DFT results

compound & space group & system & method & remark & result \\
\hline
Al$_3$Pt$_2$Ru & P4/mmm & - & PET-MAD-S 1.6 (machine-learned potential) & - & highest zone-centre vibration of the computed cell 406.7 cm⁻¹ \\
Rh$_2$NbTi$_5$ & P$\bar{4}$m2 & - & r2SCAN+SOC & - & density of states within about 0.2 eV of the Fermi level 1.215 states/eV per atom \\
KRbTl2O2 & Cm & - & PBEsol+D3 & - & volume 23.7 Å³ per atom \\
W$_4$SiC$_2$P & P$\bar{6}$m2 & - & AM05 & - & formation energy 0.00 eV per atom \\
SrCaS2 & R-3m & - & r2SCAN-L & - & hole mass (harmonic mean over directions) 0.567 m_e \\
SnTiZrSe$_6$ & P3m1 & - & HSE06+D3(BJ) & - & formation energy -1.07 eV per atom \\
3R-molybdenum diselenide & R3m & +2.4% biaxial strain in the (0001) plane, other dimensions held & GFN1-xTB (tight binding) & doubtful: it relaxed to a cell whose proportions differ from the given one's by over 8% & energy relative to the unstrained cell 11.25 meV/atom; mean in-plane stress, positive in tension 3.542 GPa \\
Zr$_3$HfSc & Cm & +2.4% biaxial strain in the (001) plane & DFT (PBEsol) & - & lowest optical phonon at the zone centre (negative if imaginary) 88.38 cm⁻¹ \\
Pd$_3$La$_2$Ca & P4/mmm & - & r2SCAN meta-GGA & - & density of states within about 0.4 eV of the Fermi level 0.568 states/eV per atom \\
H$_4$PbNCl$_3$ & R3 & at 4 GPa & GW (G0W0@PBE) & - & computed smallest direct gap 4.157 eV \\
SnAg$_2$Se$_3$ & Imm2 & - & MACE-MPA-0 (machine-learned potential) & - & formation energy -0.25 eV per atom \\
Ta$_2$ZrSi$_2$ & P4/mbm & - & r2SCAN meta-GGA & - & lattice constant a 6.877 Å; lattice constant c 3.486 Å; density 10.26 g/cm³; mean distance to the nearest neighbour 2.575 Å \\